HfZrV10 [C2/m], -1.6% biaxial strain in the (001) plane | PBEsol | V/N 14 Å³/atom
Zr₄CN₃ [Cmmm] | AM05 | V/N 12 Å³/atom
NiAl [Pmmn] | TPSS | DOS near EF (about ±0.2 eV) 0.568 states/eV per atom | average Fermi velocity 4.529 10⁵ m/s
Cr₅Al [P4/mmm] | EV93 (remark: doubtful) | DOS near EF (about ±0.2 eV) 0.166 states/eV per atom | spin polarization near EF -58.75 % | max. atomic spin moment ms 2.252 μB
ScZrAuZn [P4mm] | TM (remark: doubtful: it includes the strain energy of another functional's geometry) | formation energy -0.4 eV atom⁻¹
Na₄Li₂PSb [Amm2] | r2SCAN+SOC | electron effective mass 0.16 m0
Cd₂ThS₄ [Cmmm] | SevenNet-l3i5 (machine-learned potential) (remark: without LO-TO splitting) | highest-frequency Γ mode without LO–TO splitting 278 cm⁻¹
Ca₂Co₃Au [R-3m], under biaxial strain of -1% in the (10-10) plane | r2SCAN+rVV10 | total magnetic moment per atom 0.7 μ_B/atom